Computed values

The (100) surface of AlSbO₄ (aluminum antimonate) in I4₁md was studied in r²SCAN+rVV10, where its IP equals 7.96 eV.
Within DFT (r2SCAN), Ag9Zr3O16 in P-4 (remark: the magnetic order is undecided) is found to have a net spin moment of 0.11 μB per atom.
Ta₈SeS in C2/m was studied in DFT (r2SCAN), where its K_0 equals 98 GPa.
Within DFT (r2SCAN), La₂AgPO₂ in C2/m is found to have a K_0 of 65 GPa.